Crystal & System & Theory & Remark & Result \\
\hline
GaN(10-10) with coadsorbed OH (one on each surface Ga) and H (one on each surface N) & etch step *Ga + *NH2 + HF(g) → *Ga-F + NH3(g) (HF turning NH2 into NH3; once the site has reacted with 1 HF), 0.99 nm² cell & r2SCAN+rVV10 & the saddle covers only a later part of the step; charges from the smooth valence density & transition-state Bader charge q of the reacting nitrogen atom -1.43 e; transition-state Bader charge q of the reacting fluorine atom -0.81 e; transition-state Bader charge q of the reacting hydrogen atom 0.76 e \\
β-Si3N4 (0001) slab with 6.0 surface NH2 and 6.0 surface NH per square nanometer & etch step (*N)2Si(OH)2 + HCOOH(g) → (*N)Si(OCHO)(OH)2 + *NH (HCOOH breaking the Si-N back bond; once the site has reacted with 1 H2O; the site also has a dative bond to *NH2), 1.50 nm² cell & r2SCAN+rVV10 & - & transition-state Bader charge of the reacting N atom -2.24 e; transition-state Bader charge of the reacting Si atom 3.25 e; transition-state Bader charge of the reacting H atom 0.56 e \\
hydroxylated m-HfO2(001) (7.6 bridging OH nm⁻²) & reaction O-Hf(C5H5)(NMe2)2* + H2O → O-Hf(C5H5)(NMe2)(OH)* + HNMe2 (co-reactant's ligand exchange; following O-H* + HfCp(NMe2)3 → O-Hf(C5H5)(NMe2)2* + HNMe2; the grafted Hf is bonded to two O and one OH of the surface), 1.06 nm² cell & r2SCAN+rVV10 & - & transition-state Bader charge of the reacting N atom -1.20 e; transition-state Bader charge of the reacting O atom -1.21 e; transition-state Bader charge of the reacting H atom 0.61 e \\
bare Ru(0001) surface & reaction [C6H5N]H* + AlEt3 → [C6H5N]AlEt2* + C2H6 (AlEt3 = triethylaluminium) at a full inhibitor layer of aniline (bound by aniline → C6H6N* + ½ H2; 1.9 per nm²), 1.57 nm² cell & r2SCAN+rVV10 & - & transition-state Bader charge of the reacting N atom -1.44 e; transition-state Bader charge of the reacting H atom 0.32 e; transition-state Bader charge of the reacting Al atom 2.40 e; transition-state Bader charge of the reacting C atom -0.52 e \\
bare W(110) surface & reaction [C5H4N]* + Mo(CO)6 → [C5H4N]Mo(CO)5* + CO at a full inhibitor layer of pyridine (bound by pyridine → C5H4N* + ½ H2; 4.7 per nm²), 1.48 nm² cell & r2SCAN+rVV10 & - & transition-state Bader charge of the reacting N atom -1.27 e; transition-state Bader charge of the reacting Mo atom 1.46 e; transition-state Bader charge of the reacting C atom 1.11 e \\
amorphous Al2O3 surface bearing 7.2 OH groups per nm² & reaction [C6H4N3]* + Mo(CO)6 → [C6H4N3]Mo(CO)5* + CO at a full inhibitor layer of benzotriazole (bound by benzotriazole + OH* → C6H4N3* + H2O; 3.6 per nm²), 1.11 nm² cell & r2SCAN+rVV10 & one patch of a glass that a learned potential made; the slab has a lower form & transition-state Bader charge of the reacting N atom -0.66 e; transition-state Bader charge of the reacting Mo atom 1.46 e; transition-state Bader charge of the reacting C atom 1.12 e \\
bare Co(0001) & reaction [C6H5N]H* + CoCp2 → [C6H5N]Co(C5H5)* + CpH (CoCp2 = bis(cyclopentadienyl)cobalt) at a full inhibitor layer of aniline (bound by aniline → C6H6N* + ½ H2; 2.0 per nm²), 1.47 nm² cell & r2SCAN+rVV10 & a spectator ligand has slipped on or left its metal & transition-state Bader charge of the reacting N atom -1.20 e; transition-state Bader charge of the reacting H atom 0.01 e; transition-state Bader charge of the reacting Co atom 0.76 e; transition-state Bader charge of the reacting C atom 0.05 e \\
H-covered AlN(000-1) & reaction Ga(C2H5)3(g) + H* → Ga(C2H5)2* + C2H6(g) (exchange with a surface group; the molecule's C atom bonds to the surface group's H atom, and the rest of the molecule stays on the surface) at a surface N atom, H on three top atoms in four, 1.00 nm² cell & r2SCAN+rVV10 & - & transition-state Bader charge of the reacting N atom -2.30 e; transition-state Bader charge of the reacting H atom 0.33 e; transition-state Bader charge of the reacting Ga atom 1.38 e; transition-state Bader charge of the reacting C atom -0.35 e \\
methyl-functionalized amorphous SiO2 (model of SiOCH) with 2.8 Si-CH3/nm² and 1.4 OH/nm² & reaction [C4H12NSi]* + CoCp(CO)2 → [C4H12NSi]Co(C5H5)(CO)* + CO (CoCp(CO)2 = dicarbonyl(cyclopentadienyl)cobalt) at a full inhibitor layer of bis(dimethylamino)dimethylsilane (bound by SiMe2(NMe2)2 + H* → SiC4H12N* + C2H7N; 0.7 per nm²), 1.45 nm² cell & r2SCAN+rVV10 & one patch of a glass that a learned potential made; the slab may have a lower form & transition-state Bader charge of the reacting N atom -1.43 e; transition-state Bader charge of the reacting Co atom 0.78 e; transition-state Bader charge of the reacting C atom 0.98 e \\
a-Si2N2O with NH2, OH and NH surface densities of 1.7, 3.4 and 3.4 nm⁻² & reaction N-H* + Ge2H6 → N-GeH2(GeH3)* + H2, 1.18 nm² cell & r2SCAN+rVV10 & one patch of a glass that a learned potential made; the slab has a lower form & transition-state Bader charge of the reacting N atom -1.51 e; transition-state Bader charge of the reacting Ge atom 1.11 e \\
hydroxylated monoclinic ZrO2 (-111) surface with a bridging OH density of 4.5 nm⁻² & reaction Zr(NMe2)4 → Zr(NMe2)3* + NMe2* (Zr(NMe2)4 = tetrakis(dimethylamido)zirconium) at a full inhibitor layer of acetic acid (bound by AcOH + OH* → C2H3O2* + H2O; 4.5 per nm²), 1.33 nm² cell & r2SCAN+rVV10 & an unconfirmed saddle & transition-state Bader charge of the reacting N atom -1.25 e \\
bare Mo(110) & reaction Mo(NtBu)2(NMe2)2 → Mo(NtBu)2(NMe2)* + NMe2* (Mo(NtBu)2(NMe2)2 = bis(tert-butylimido)bis(dimethylamido)molybdenum) at a full inhibitor layer of ethanol (bound by EtOH → C2H5O* + ½ H2; 5.9 per nm²), 1.54 nm² cell & r2SCAN+rVV10 & an unconfirmed saddle; its electronic state is in doubt; the inhibitors move aside, over an unknown barrier & transition-state Bader charge of the reacting N atom -1.16 e \\
pristine (100) surface of TiN & reaction hexyne → C6H10* (in which its C bonds to the surface's N; hexyne = 3-hexyne), 1.16 nm² cell & r2SCAN+rVV10 & - & transition-state Bader charge of the reacting N atom -1.57 e \\
amorphous Ta2O5 with 4.7 OH per nm² & reaction [C4H12NSi]* + Ru(tmm)(CO)3 → [C4H12NSi]Ru(tmm)(CO)2* + CO (Ru(tmm)(CO)3 = tricarbonyl(trimethylenemethane)ruthenium) at a full inhibitor layer of bis(dimethylamino)dimethylsilane (bound by SiMe2(NMe2)2 + H* → SiC4H12N* + C2H7N; 3.1 per nm²), 1.27 nm² cell & r2SCAN+rVV10 & an unconfirmed saddle; one patch of a glass that a learned potential made; the slab has a lower form & transition-state Bader charge of the reacting N atom -1.45 e; transition-state Bader charge of the reacting Ru atom 0.86 e; transition-state Bader charge of the reacting C atom 1.12 e \\
amorphous TiO2 surface bearing 4.1 OH groups per nm² & reaction [C6H5N]H* + Ru(EtCp)2 → [C6H5N]Ru(EtCp)* + EtCpH (Ru(EtCp)2 = bis(ethylcyclopentadienyl)ruthenium) at a full inhibitor layer of aniline (bound by aniline + OH* → C6H6N* + H2O; 2.7 per nm²), less one molecule per cell,, 1.46 nm² cell & r2SCAN+rVV10 & an unconfirmed saddle; one patch of a glass that a learned potential made & transition-state Bader charge of the reacting N atom -1.23 e; transition-state Bader charge of the reacting H atom 0.31 e; transition-state Bader charge of the reacting Ru atom 0.78 e; transition-state Bader charge of the reacting C atom -0.16 e \\